Simulation summary

With r2SCAN, we obtain for ZrMg₆Ca in P6̄m2 a reflectivity at 450 nm of 65 %, a reflectivity at 550 nm of 56 %, a reflectivity at 633 nm of 53 % and a reflectivity at 650 nm of 54 %.

Calculations on CaCo3Ge2 in P6/mmm with r2SCAN yield a reflectivity at 450 nm of 45 %, a reflectivity at 550 nm of 46 %, a reflectivity at 633 nm of 49 % and a reflectivity at 650 nm of 50 %.

Calculations on Pd₃Cr in I4/mmm with r2SCAN yield a reflectivity at 450 nm of 54 %, a reflectivity at 550 nm of 58 %, a reflectivity at 633 nm of 65 % and a reflectivity at 650 nm of 66 %.

Calculations on Sc3Cu4Ge2 in P-62m with r2SCAN yield a reflectivity at 450 nm of 51 %, a reflectivity at 550 nm of 50 %, a reflectivity at 633 nm of 50 % and a reflectivity at 650 nm of 50 %.

With r²SCAN+rVV10, we obtain for Th₄LaSe₅ in C2/m a reflectivity at 450 nm of 21 %, a reflectivity at 550 nm of 58 %, a reflectivity at 633 nm of 73 % and a reflectivity at 650 nm of 75 %.

With r2SCAN, we obtain for Sc₃Se₄ in C2/m a reflectivity at 450 nm of 31 %, a reflectivity at 550 nm of 25 %, a reflectivity at 633 nm of 19 % and a reflectivity at 650 nm of 18 %.

Calculations on In₃Ni₂La₄ in P2/m with r2SCAN yield a reflectivity at 450 nm of 52 %, a reflectivity at 550 nm of 56 %, a reflectivity at 633 nm of 56 % and a reflectivity at 650 nm of 56 %.

With r2SCAN, we obtain for Rh₂Ca₃As₄ in C2/m a reflectivity at 450 nm of 46 %, a reflectivity at 550 nm of 50 %, a reflectivity at 633 nm of 51 % and a reflectivity at 650 nm of 51 %.

Calculations on In₂Pd₈Hf in C2/m with r2SCAN yield a reflectivity at 450 nm of 54 %, a reflectivity at 550 nm of 54 %, a reflectivity at 633 nm of 57 % and a reflectivity at 650 nm of 57 %.

Calculations on ZnPt₃Y₂Ge₄ in P4̄m2 with r2SCAN yield a reflectivity at 450 nm of 46 %, a reflectivity at 550 nm of 46 %, a reflectivity at 633 nm of 45 % and a reflectivity at 650 nm of 46 %.

With r2SCAN, we obtain for cobalt digermanide (CoGe₂) in Fm3̄m a reflectivity at 450 nm of 48 %, a reflectivity at 550 nm of 49 %, a reflectivity at 633 nm of 45 % and a reflectivity at 650 nm of 46 %.

Calculations on Sc2NH2 in P-3m1 with r2SCAN yield a reflectivity at 450 nm of 26 %, a reflectivity at 550 nm of 27 %, a reflectivity at 633 nm of 30 % and a reflectivity at 650 nm of 31 %.

With r2SCAN, we obtain for PtCu3Zn4 in Pmma a reflectivity at 450 nm of 53 %, a reflectivity at 550 nm of 72 %, a reflectivity at 633 nm of 81 % and a reflectivity at 650 nm of 82 %.

With r2SCAN, we obtain for Co₂NbMg in P4/mmm a reflectivity at 450 nm of 51 %, a reflectivity at 550 nm of 50 %, a reflectivity at 633 nm of 54 % and a reflectivity at 650 nm of 53 %.

With r2SCAN, we obtain for Pd₂CeSi₂ in I4/mmm a reflectivity at 450 nm of 35 %, a reflectivity at 550 nm of 54 %, a reflectivity at 633 nm of 62 % and a reflectivity at 650 nm of 62 %.

Calculations on AuCu₆Pd in P4/mmm with r2SCAN yield a reflectivity at 450 nm of 57 %, a reflectivity at 550 nm of 65 %, a reflectivity at 633 nm of 71 % and a reflectivity at 650 nm of 72 %.